First-principles data

4H-carborundum, germanium–beryllium defect pair (Ge_Si–Be_Si), 4H polytype, charge -1, spin 1/2, on the hexagonal site of Si and the hexagonal site of Si, about C1 symmetry, nucleus: Si with 4 C at 1.85 to 1.90 Å, 1.85 Å from the atom with the most spin, mean of 2 alike; PBEsol on HSE06 geometries (remark: the isotropic part lacks core polarization); isotropic HFCC of ²⁹Si 16.3 MHz; b(²⁹Si) (A∥ = a + 2b) 0.13 MHz
α-quartz GeO2 (space group P3121), vacancy of O, net spin 1 μB at charge +1 and 0 μB at charge 0, in a metastable form at charge 0; HSE06 (remark: one charge is never the lowest (negative U)); mass-weighted structural difference ΔQ = (Σ m_i ΔR_i²)^½ between charge states +1 and 0 4.12 amu^½ Å; peak atomic displacement for the +1/0 charge-state pair 0.39 Å
clean Co(0001), surface Co atom (bonded to H and 9 Co; level with the adsorbate-free surface's top heavy atom; one of 2 alike) beside the adsorbed product of the step NH3 → NH2* + H* (NH3 dissociates at a bond to H), adsorbate coverage of 1.19 per nm²; RPBE ΔSCF on r2SCAN+rVV10 geometries (remark: the product may have lower forms; about the mean of a spin-split line); ΔBE(Co 2p3/2) vs. the substrate peak -0.14 eV
perovskite SrTiO3 with 1 Sr replaced by Bi and 1 Ti by Sc in a supercell of 8 formula units, one quasi-random cell, stress-free, space group R3, pseudocubic axes a ≤ b ≤ c; LDA (remark: not checked against measurements; the cell is polar, so this may be a frozen ferroelectric's response; omits the quantum motion that keeps real SrTiO3 non-polar; includes local shifts around the defects); ionic polarisation (point-charge model, formal valences) 23.4 μC/cm²
amorphous Si52N56H16 (a model of Si-rich SiN:H at 13 at.% H concentration), reaction Si-Si + H2 → Si-H + H-Si of one molecule with one Si-Si bond, single representative site, bond length 2.37 Å, nearest neighbors 1 H, 2 N and 1 Si for the attacked Si and 2 N and 2 Si for the leaving Si, whose other bonds lie at 105°, 115° and 124° to the breaking bond; r2SCAN+rVV10 (remark: not checked against measurements; the glass is a bond-switching model); initial-state energy (molecule next to the bond) referenced to the free gas and the bare glass 1.68 eV
the reaction RuCp2* → Ru(cyclo[CCHCHCHCH])(Cp)* + H* on Ru(0001) precovered with 3.8 CO per nm², 1.59 nm² cell; harmonic transition-state theory on RPBE//rev-vdW-DF2 (remark: may be too fast, as any rise to the separated fragments isn't counted; the reactant is unbound in this method, so this means little); log10 of the forward rate constant in s⁻¹ at 200 °C 11.1; log10 of the forward rate constant in s⁻¹ at 300 °C 11.5; log10 of the forward rate constant in s⁻¹ at 400 °C 11.7
Si (elemental silicon), bismuth substitutional (Bi_Si), charge 0, spin 1/2, about Td symmetry, nucleus: Si with 4 Si at 2.36 Å, 4.48 Å from the atom with the most spin, mean of 6 alike; r2SCAN on HSE06 geometries (remark: the cell is far too small for this state; the isotropic part lacks core polarization); isotropic HFCC of ²⁹Si -24.4 MHz; b(²⁹Si) (A∥ = a + 2b) 0.12 MHz
loss of one H atom from adsorbed HCOOH to the Mo(321) surface, leaving COOH* and H*, at a chlorine precoverage of 7.2 atoms per nm², supercell area of 1.11 nm²; optB88-vdW//rev-vdW-DF2 (remark: not checked against measurements; the layer rearranges into a higher form than its reference, and a lower one may exist); ΔE_rxn (species adsorbed separately) -0.49 eV